| Formula | System | Method | Remark | Electronic energy of the doublet relative to the quartet [eV] |
|---|---|---|---|---|
| gaseous Cr(CO)4(NH3)⁺ | quartet, cation of: amminetetracarbonylchromium | ωB97M-V//ωB97X-D3(BJ) | a ground state's spin is unsure | 0.19 |
| gaseous MnCp(CO)(NCMe)⁻ | quartet, rearranged, anion of: (acetonitrile)(carbonyl)(cyclopentadienyl)manganese | B2GP-PLYP-D3(BJ)//ωB97X-D3(BJ) | a ground state's spin is unsure | -0.07 |